Simulation summary

With r2SCAN meta-GGA, we obtain for ZrCo6Ge3Si3 (space group P-6m2) (at 6 GPa) a D(E) averaged from about 0.4 eV below to about 0.4 eV above EF of 0.541 states/eV per atom.
Calculations on CdMgSSe (space group Pmm2) with TASK yield a CBM effective mass of 0.26 m_0.